formula; case; method; remark; net spin moment, q = 0 [μ_B]; F–Si bond length, the shortest bond of the F atom, in charge state 0 [angstrom]; IAO atomic charge of F for the defect in charge state 0 [e]
Si dangling bond (backed by two Si and one Ge) with added F near the interface of nitrided SiO2 on Si0.75Ge0.25(110) strained to Si; depth in Si0.75Ge0.25 = 1.0 Å, relative to interface 2; HSE06; one site in one model; 0.00; 1.613; -0.54